Within HSE06+D3, Ga2As2HBr [P3m1] is found to have a calculated Eg of 1.97 eV.
HgCu2SiTe4 [I-4, tetragonal] was studied in AMSET without the carriers' screening of phonons (r2SCAN's bands fitted to HSE06's, with spin-orbit coupling), where its ratio of POP to total scattering rate for holes in the pristine crystal at T = 600 K equals 93 %, its p-type power factor anisotropy at 600 K (AMSET, best-axis peak over worst-axis value at the same doping) equals 1.1, its maximum p-type power factor along the best axis at 600 K from AMSET equals 23.2 μW/(cm K²), its p-type conductivity at p = 10¹⁹ cm⁻³ and 600 K (AMSET) equals 83 S/cm and its μh (p = 10¹⁹ cm⁻³, 600 K, AMSET) equals 52 cm² V⁻¹ s⁻¹.
Within r2SCAN+rVV10, a (0 1 0) slab of NbTeI3 [P2/c, monoclinic] is found to have an ionization energy of 5.29 eV.
Cu3TaTe2Se2 [F-43m] (temperature: 900, doping: 19) was studied in r2SCAN meta-GGA, where its Fermi surface complexity factor at an electron concentration of 10¹⁹ cm⁻³ and 900 K equals 0.6, its peak σS² along the most favorable axis relative to σS² along the least favorable axis at equal n-type doping (900 K) equals 1.0, its Nv*K* for 10¹⁹ holes/cm³ at T = 900 K equals 1.8 and its ratio of the maximum p-type power factor along the best axis to the worst-axis power factor at the same carrier concentration and 900 K equals 1.0.